Task: estimate the r2SCAN result for the (11-20) surface of PbSb2O6-type CaSb2O6 (space group P-31m) (5.3 Å film).
Answer: VBM depth below vacuum 7.6 eV

Q: What does PBEsol give for the cinnabar-type HgSe (10-10) surface (space group P3_121, trigonal) (9.8-Å-thick slab)?
A: The VBM depth below vacuum is 5.6 eV.
Experimentally, HgSe (F-43m) has an ionisation energy of 5.8 eV (photoelectric threshold).

Q: What does PBEsol give for the rhombohedral Pb2SnCd2S5 (11-20) surface (space group R3m, rhombohedral) (8.0-Å-thick slab)?
A: The VBM depth below vacuum is 4.9 eV.

Q: What does PBE0@PBE give for a sheet of AlGaCl6?
A: The VBM depth below vacuum is 9.3 eV.